## Ba$_{2}$NdTaO$_{6}$ in No. 12, (111) surface plane
the study of adsorption in HSE06 (starting from r2SCAN's structures) results
adsorption energy E$_{ads}$ of OH calculated with the HSE06 hybrid functional: 0.71 eV

## NiTeO3 in R-3, (0001) surface, slab: large
the study of adsorption in HSE06 (starting from r2SCAN's structures) results
adsorption energy E$_{ads}$ of OH calculated with the HSE06 hybrid functional: 2.16 eV

## Nd$_{2}$GeO$_{5}$ in No. 14, (100) surface plane
the study of adsorption in HSE06 (starting from r2SCAN's structures) results
adsorption energy E$_{ads}$ of OH calculated with the HSE06 hybrid functional: 1.98 eV

## GaAlO$_{3}$ in No. 148, (0001) surface plane, slab: large
the study of adsorption in HSE06 (starting from r2SCAN's structures) results
adsorption energy E$_{ads}$ of OH calculated with the HSE06 hybrid functional: 1.75 eV

## Fe2W3O12 in R-3, (01-12) surface, slab: large
the study of adsorption in HSE06 (starting from r2SCAN's structures) results
adsorption energy E$_{ads}$ of OH calculated with the HSE06 hybrid functional: 2.47 eV

## Cu$_{4}$Mg$_{4}$NiO$_{9}$ in No. 12, (80-1) surface plane, slab: large
the study of adsorption in HSE06 (starting from r2SCAN's structures) results
adsorption energy E$_{ads}$ of OH calculated with the HSE06 hybrid functional: 1.74 eV

## BaNi3O7 in R-3, (0001) surface, slab: large
the study of adsorption in HSE06 (starting from r2SCAN's structures) results
adsorption energy E$_{ads}$ of OH calculated with the HSE06 hybrid functional: 2.60 eV

## NiCrO$_{4}$ in No. 63, (011) surface plane
the study of adsorption in HSE06 (starting from r2SCAN's structures) results
adsorption energy E$_{ads}$ of OH calculated with the HSE06 hybrid functional: 1.88 eV

## La2W2O9 in P-1, (100) surface
the study of adsorption in HSE06 (starting from r2SCAN's structures) results
adsorption energy E$_{ads}$ of OH calculated with the HSE06 hybrid functional: 2.46 eV

## orthorhombic CaHfO$_{3}$ in No. 62, (001) surface plane, slab: large
the study of adsorption in HSE06 (starting from r2SCAN's structures) results
adsorption energy E$_{ads}$ of OH calculated with the HSE06 hybrid functional: 1.14 eV

## K$_{4}$CaUSi$_{4}$O$_{14}$ in No. 118, (100) surface plane
the study of adsorption in HSE06 (starting from r2SCAN's structures) results
adsorption energy E$_{ads}$ of OH calculated with the HSE06 hybrid functional: 0.52 eV